Computed values

Crystal & Theory & Remark & Result \\
\hline
P-62m Pd2Si(11-21) on I-42d AgGaTe2(110) & r2SCAN+rVV10 & - & closest atomic contact across the interface 2.49 angstrom; potential step due to the interface dipole 0.43 eV \\
a-HfO$_{2}$/largely disordered CuNb interface, with 2 O/nm² at the interface & DFT-r2SCAN & a learned potential made the glass & electrode work function (WF) after interface cleavage 4.239 eV; W$_{sep}$ (unrelaxed) 3.238 J m⁻² \\
hexagonal Sm (0001) deposited on cubic HfPdSn (110) & r2SCAN+rVV10 & - & closest atomic contact across the interface 2.83 angstrom; potential step due to the interface dipole -0.90 eV \\
tetragonal Zr$_{5}$Te$_{4}$ (100) on top of cubic MgSc$_{2}$S$_{4}$ (110) & r2SCAN+rVV10 with HSE06 band edges & this method failed a lab check: a barrier's change between two metals on one substrate & E$_{c}$ − E$_{F}$ at the interface 0.09 eV; E$_{F}$ − E$_{v}$ at the interface 2.51 eV \\
In0.75Ga0.25As/Al0.375Ga0.625As0.5625Sb0.4375 on In0.75Ga0.25As(001) & HSE06 + SOC & - & conduction band offset (Al$_{0.375}$Ga$_{0.625}$As$_{0.5625}$Sb$_{0.4375}$ relative to In$_{0.75}$Ga$_{0.25}$As) 0.828 eV; valence band offset (In$_{0.75}$Ga$_{0.25}$As relative to Al$_{0.375}$Ga$_{0.625}$As$_{0.5625}$Sb$_{0.4375}$) -0.220 eV; calculated E$_{g}$(In$_{0.75}$Ga$_{0.25}$As) 0.423 eV; calculated E$_{g}$(Al$_{0.375}$Ga$_{0.625}$As$_{0.5625}$Sb$_{0.4375}$) 1.032 eV \\
tetragonal HfO$_{2}$ (001) deposited on orthorhombic SrRuO$_{3}$ (101) & r2SCAN+rVV10 & an idealized interface; this method failed its lab check & inverse interfacial capacitance density in the optical limit 2.3 m²/F; EOT increase with ions held fixed 0.8 angstrom \\
SnS2 on In2Se3-tet & r2SCAN+rVV10 with HSE06 band edges & - & conduction band offset (SnS$_{2}$ relative to In$_{2}$Se$_{3}$-tet) -0.906 eV \\
cubic BAs (110) on a HfO$_{2}$ (100) (Pca2$_{1}$) substrate & r2SCAN+rVV10 with HSE06 band edges & - & valence band offset (BAs relative to HfO$_{2}$) 4.11 eV; conduction band offset (BAs relative to HfO$_{2}$) -0.18 eV \\
orthorhombic SrHfO$_{3}$ (010) deposited on cubic Cu (100) & r2SCAN+rVV10 & this method missed its lab check & out-of-plane static permittivity of the film's bulk crystal 29.0; clamped-ion bulk permittivity of the film material in the film thickness direction 4.09 \\
interface of Si$_{0.5625}$Ge$_{0.40625}$Sn$_{0.03125}$ with Si on a (110) Si substrate & HSE06 + SOC & - & conduction band offset (Si relative to Si$_{0.5625}$Ge$_{0.40625}$Sn$_{0.03125}$) -0.020 eV; valence band offset (Si$_{0.5625}$Ge$_{0.40625}$Sn$_{0.03125}$ relative to Si) 0.560 eV; calculated E$_{g}$(Si$_{0.5625}$Ge$_{0.40625}$Sn$_{0.03125}$) 0.583 eV; calculated E$_{g}$(Si) 1.123 eV \\
Ag (111)/rhombohedral perovskite-type LaAlO$_{3}$ (10−10) interface & r2SCAN+rVV10 & this method failed a lab check: a work of adhesion's change between two substrates & work of interfacial separation per unit area 0.72 J m⁻²; adhesion work (no more than twice the surface energy of the metal) 0.72 J m⁻²; Young–Dupré contact angle 115 ° \\
Si (100)–TiSi$_{2}$ interface, with segregated Be & r2SCAN with HSE06 band edges & this method failed its lab check & E$_{c}$ − E$_{F}$ at the interface 0.53 eV; E$_{F}$ − E$_{v}$ at the interface 0.59 eV \\
Ir (111)/Ti-terminated tetragonal perovskite-type PbTiO$_{3}$ (100) interface & r2SCAN+rVV10 & - & interfacial spacing d 2.10 angstrom \\
tetragonal AgInSe$_{2}$ (110) on a tetragonal CdGeAs$_{2}$ (110) substrate & DFT-HSE06 & not checked against measurements & valence band offset (AgInSe$_{2}$ relative to CdGeAs$_{2}$) -0.51 eV; conduction band offset (AgInSe$_{2}$ relative to CdGeAs$_{2}$) -0.08 eV \\
I41/amd ZrSiO4(110) on Cmc21 Ge2ON2(110) & r2SCAN+rVV10 & - & interface separation energy 1.06 J m⁻²; closest atomic contact across the interface 1.72 angstrom; potential step due to the interface dipole -0.48 eV \\
LaH2 on 6H-SiC(0001) & DFT-r2SCAN & - & areal energy density of the interface 1.39 J m⁻² \\
P6/mmm YSi2(11-20) on R-3m KErS2(0001) & r2SCAN+rVV10 & - & closest atomic contact across the interface 3.39 angstrom; potential step due to the interface dipole 1.87 eV \\
interface of In$_{0.125}$Al$_{0.875}$As$_{0.75}$P$_{0.25}$ with InGaP (In content 50%) on a (001) GaAs substrate & HSE06 + SOC & - & conduction band offset (In$_{0.5}$Ga$_{0.5}$P relative to In$_{0.125}$Al$_{0.875}$As$_{0.75}$P$_{0.25}$) 0.042 eV; valence band offset (In$_{0.125}$Al$_{0.875}$As$_{0.75}$P$_{0.25}$ relative to In$_{0.5}$Ga$_{0.5}$P) -0.065 eV; calculated E$_{g}$(In$_{0.125}$Al$_{0.875}$As$_{0.75}$P$_{0.25}$) 1.963 eV; calculated E$_{g}$(In$_{0.5}$Ga$_{0.5}$P) 1.940 eV \\
I4/mmm In(101) on I4/mmm Dy2O2Te(101) & r2SCAN+rVV10 & - & closest atomic contact across the interface 2.39 angstrom; potential step due to the interface dipole 1.63 eV \\
crystalline HfNbC2 on amorphous ZrO2 with 2 O/nm² between them & r2SCAN with HSE06 band edges & a learned potential made the glass; doubtful & E$_{F}$ − E$_{v}$ at the interface 2.952 eV \\
AlN (000-1)–Zn interface & DFT-r2SCAN & - & areal energy density of the interface 1.67 J m⁻² \\
rhombohedral Bi$_{2}$GeTe$_{4}$ (0001) deposited on cubic Li$_{2}$O (111) & r2SCAN+rVV10 & - & interface separation energy 0.29 J m⁻²; closest atomic contact across the interface 2.88 angstrom; potential step due to the interface dipole 0.52 eV \\
tetragonal ZnSnP$_{2}$ (110) deposited on tetragonal Ga$_{2}$AsP (112) [zincblende (110)], lattice match 3 & r2SCAN+rVV10 & - & interface separation work (W$_{sep}$) 1.90 J m⁻²; minimum atom–atom separation across the interface 2.34 angstrom; interface dipole barrier 0.00 eV \\
interface of InAsSb (Sb content 12.5%) with AlGaSb (Al content 12.5%) on a (110) InAs substrate & HSE06 + SOC & - & conduction band offset (Al$_{0.125}$Ga$_{0.875}$Sb relative to InAs$_{0.875}$Sb$_{0.125}$) 0.991 eV; valence band offset (InAs$_{0.875}$Sb$_{0.125}$ relative to Al$_{0.125}$Ga$_{0.875}$Sb) -0.402 eV; calculated E$_{g}$(InAs$_{0.875}$Sb$_{0.125}$) 0.151 eV; calculated E$_{g}$(Al$_{0.125}$Ga$_{0.875}$Sb) 0.741 eV \\